Simulation summary

Calculations on Sc incorporated on the Mo sublattice in cubic perovskite BaMoO₃ (1 in 8) with PBEsol+DMFT yield a largest lasting moment of a d shell in the paramagnet of 0.514 μB and a largest instantaneous moment of a d shell of 1.797 μB.

With PBEsol+DMFT, we obtain for Al substituting for Fe in cubic perovskite SrFeO3 (Pm-3m) (1 in 8) a largest lasting moment of a d shell in the paramagnet of 3.726 μB and a largest instantaneous moment of a d shell of 3.888 μB.